crystal & symmetry & system & functional & remark & result \\
\hline
ScSb$_3$Se$_4$TeS & Pm, monoclinic & - & LDA & doubtful: it includes the strain energy of another functional's geometry & energy of mixing from ScSb3Se4Te2 and ScSb3Se4S2 in the Pm structure 1.211 meV/atom \\
Zn$_2$Au$_3$Ti & P4/mmm, tetragonal & (110)-oriented surface, 8.6 Å thin film & PET-OMat-S (machine-learned potential) & - & surface energy 0.99 J/m² \\
ordered Sn$_{0.4}$Ge$_{0.6}$Se$_{0.2}$Te$_{0.8}$ & Cm, monoclinic & neutral antisite Te on the Ge sublattice (site 2 of 3), relative to the pure elements, supercell of 30 atoms & PET-OMat-S (machine-learned potential) & doubtful: it includes the strain energy of another functional's geometry & formation energy 1.07 eV \\
CuNi$_3$Y$_2$ & P6$_3$/mmc, hexagonal & (10$\bar{1}$0)-oriented surface, 4.4 Å thin film & HSE06 & - & density of states within about 0.2 eV of the Fermi level 0.622 states/eV per atom \\
SnPd$_2$P & Pnma, orthorhombic & - & HSE06 & doubtful: it includes the strain energy of another functional's geometry & formation energy -0.54 eV per atom \\
Co$_2$Fe$_3$ & P4/mmm, tetragonal & (110)-oriented surface, 7.9 Å thin film & r2SCAN & - & work function 4.89 eV \\
Cr4SnS8 & F-43m & (001) surface, 15.0 Å film & r2SCAN & - & magnetic moment 0.92 μB per atom \\
Zr2TiIr2In3 & Amm2 & Ta substituting for Zr, 1 in 6 & HSE06 & - & density of states within about 0.4 eV of the Fermi level 0.326 states/eV per atom \\
AuYBa$_2$O$_6$ & Fm$\bar{3}$m, cubic & neutral vacant O site, relative to the pure elements, supercell of 40 atoms & r2SCAN & - & formation energy 1.74 eV \\
InYSe$_3$ & R3c, rhombohedral & - & PBEsol & - & hole mass (harmonic mean over directions) 0.619 m_e; shear modulus (Hill average) 15.27 GPa; Young's modulus (Hill average) 42.36 GPa; elastic constant C11 91.78 GPa; elastic constant C12 60.56 GPa \\
Ga$_4$AuAgLa$_2$ & Amm2, orthorhombic & - & HSE06 & - & density of states within about 0.4 eV of the Fermi level 0.299 states/eV per atom; shear modulus (Hill average) 45.19 GPa; Young's modulus (Hill average) 113.2 GPa; highest zone-centre vibration of the computed cell 209.5 cm⁻¹; energy of mixing from LaAuGa2 and LaAgGa2 in the Cmcm structure 4.094 meV/atom; Poisson's ratio (Hill average) 0.252 \\
WTaSSe$_3$ & P3m1, trigonal & Sc dopant on a W site (next to 6 Se), 1/6 substitution & r2SCAN+D3(BJ) & - & density of states within about 0.4 eV of the Fermi level 0.450 states/eV per atom \\